| Formula | Symmetry | Case | Functional | Result |
|---|---|---|---|---|
| NbWV2O8 | Cmm2 | no spin | PBEsol | length of lattice vector a 6.659 Å; length of lattice vector b 6.685 Å; c lattice constant 5.646 Å; crystal density 6.694 g/cm³; avg. NN distance r_NN 1.938 Å |
| HfO4W | Cmmm, orthorhombic | - | r2SCAN | length of lattice vector a 6.764 Å; length of lattice vector b 6.931 Å; c lattice constant 3.051 Å; crystal density 9.900 g/cm³; avg. NN distance r_NN 2.031 Å; minimum first-shell distance around W 2.005 Å |
| D023 InPd3 | - | relaxed from I4/mmm polymorph 1 | PBEsol | length of lattice vector a 4.053 Å; c lattice constant 15.23 Å; crystal density 11.53 g/cm³; avg. NN distance r_NN 2.775 Å; minimum Pd–neighbor distance d_min 2.770 Å |
| AlGaInN3 | Cmc2_1, orthorhombic | pressurized to 10 GPa | PBEsol | length of lattice vector a 3.198 Å; length of lattice vector b 16.79 Å; c lattice constant 5.216 Å; crystal density 6.011 g/cm³; avg. NN distance r_NN 1.904 Å; minimum first-shell distance around Al 1.848 Å |